Simulation summary

| Crystal | Case | Method | Te Hirshfeld charge [e] | net Hirshfeld charge on the single-atom hydrogen ligand of the central tellurium [e] | Hirshfeld partial charge of the tert-butoxo ligand [e] | Te Hirshfeld spin population | Hirshfeld atomic spin population of the lone hydrogen atom on the central tellurium | OtBu Hirshfeld spin population |
|---|---|---|---|---|---|---|---|---|
| gaseous TeH(OtBu)⁻ | doublet, anion of: (tert-butoxo)hydridotellurium | ωB97X-D3(BJ) | -0.34 | -0.04 | -0.62 | 0.67 | 0.01 | 0.32 |